Computed values

Calculations on gaseous Ti(C5Me5)H2 (name: dihydrido(pentamethylcyclopentadienyl)titanium) with ωB97M-V//ωB97X-D3(BJ) (remark: not checked against measurements) yield an AEA of 0.82 eV. Calculations on the gas-phase formation of Hf(C<sub>2</sub>H<sub>5</sub>)<sub>2</sub>Cl<sub>2</sub> and Zn(C<sub>2</sub>H<sub>5</sub>)Cl from Hf(C<sub>2</sub>H<sub>5</sub>)Cl<sub>3</sub> and Zn(C<sub>2</sub>H<sub>5</sub>)<sub>2</sub> via ligand exchange with ωB97X-D3(BJ) yield a transition-state entropy at 298 K and 1 bar relative to the separated reactants, singlet path of -201.8 J/(mol K) and a zero-point vibrational energy contribution to the TS enthalpy relative to the separated reactants, singlet path of 2.5 kJ/mol. Calculations on the transition state of the gas-phase protolysis AlH2(C2H5) + H2 → AlH3 + C2H6 (singlet path) with ωB97X-D3(BJ) yield a bond-forming H···C distance of 1.49 Å and a MBO(H···C) for the bond being formed of 0.27. Calculations on gaseous Pt(CO)2(thf) (name: dicarbonyl(tetrahydrofuran)platinum) with ωB97M-V//ωB97X-D3(BJ) yield a proportion of C 2p character in the extra electron's orbital at the fragmented anion geometry of 64 %, a proportion of O 2p character in the extra electron's orbital at the fragmented anion geometry of 23 %, a contribution from outside the free atoms' occupied shells to the added electron's orbital in the fragmented anion of 13 % and a root-mean-square (RMS) radius of the attached electron's orbital in the fragmented anion of 2.4 Å. Calculations on an In atom (bonded to 5 O; 3.98 Å from the defect) at an O vacancy holding one H (charge -1; as H on metal; the missing O was bonded to 1 In and 3 Zn; nearest metals Zn at 1.7 Å, Zn at 1.9 Å, In at 2.0 Å, Zn at 2.1 Å and Zn at 3.3 Å) in amorphous indium gallium zinc oxide with an atomic ratio of In:Ga:Zn = 3:1:2 with LAK on r2SCAN geometries (remark: such values missed their lab check, which had only other elements; a learned potential made the glass; it may ionize in a larger cell; metals trap two of the electrons, and in HSE06 such forms are almost never as stable as charge +1) yield a quadrupole coupling constant C_Q of ¹¹⁵In of 251 MHz. With harmonic transition-state theory on rev-vdW-DF2, we obtain for the reaction Si2H6* → 2 SiH3* on Co/Si-terminated CoSi(100) precovered with 0.6 iPr-dad per nm² (1.56 nm² cell, iPr-dad: 1,4-diisopropyl-1,4-diazabutadiene) (remark: this method missed its lab check on clean surfaces' barriers; it may split as it lands) a log10 of the rate constant of the forward reaction in s⁻¹ at 200 °C of 4.0, a log10 of the rate constant of the forward reaction in s⁻¹ at 300 °C of 5.5 and a log10 of the rate constant of the forward reaction in s⁻¹ at 400 °C of 6.5. Calculations on Ru on Ga's site in Ga7AlAs8 (F-43m) (an ordered alloy, on the 4a site with 4 As neighbours at a mean 2.46 Å) with HSE06 hybrid DFT (remark: unreliable, as a larger cell changes the relaxation energy greatly) yield an E<sub>rel</sub> (e⁻ capture at q = +1) of 0.16 eV and an average vibrational quantum for electron capture by a centre of charge +1 of 23 meV. Calculations on a C atom (in C5H5; bonded to H and 2 C; one of 4 alike) of the adsorbed product of the step Si-H* + CoCp2 → Si-C5H5* + CoH(C5H5) on Si(100)-(2×1) with the dangling bond of every dimer atom saturated by one H (at a coverage of 0.85/nm²) with PBEsol ΔSCF on r2SCAN+rVV10 geometries (remark: the product may have lower forms) yield a C 1s binding energy (referenced to the vacuum level of the adsorbate-free surface, calibrated to one measured line) of 288.78 eV.